Q: What does r²SCAN give for orthorhombic Ba2Bi2Mg (#36)?
A: The conduction-band effective mass is 0.13 m₀.

Q: What does r2SCAN+D3(BJ) give for beta-gallium monosulfide (under +2.25% shear between [11-20] and [1-100])?
A: The conduction-band effective mass is 0.45 m₀.

Q: What does r2SCAN+rVV10 give for orthorhombic C26H18N4Ni (#36) (3 GPa) (remark: doubtful)?
A: The conduction-band effective mass is 2.04 m₀.

Q: What does r²SCAN give for tetragonal Ca2Cu2O2S2Zn (#139)?
A: The conduction-band effective mass is 0.26 m₀.

Q: What does r²SCAN give for hexagonal ordered GaSe0.75S0.25 (#186) (uniaxial ε_[1-100] = +2.4%, ε⊥ = 0)?
A: The conduction-band effective mass is 0.17 m₀.

Q: What does r²SCAN give for monoclinic bismuth tungsten oxide (#12) (uniaxial ε_[010] = -4.5%, ε⊥ = 0)?
A: The conduction-band effective mass is 1.46 m₀.

Task: estimate the rVV10 result for monoclinic C6H4S4 (#14) (1.5 GPa) (remark: doubtful).
Answer: conduction-band effective mass 1.32 m₀

Q: What does r2SCAN+rVV10 give for trigonal PtS8Sn2Zr (#156)?
A: The conduction-band effective mass is 0.66 m₀.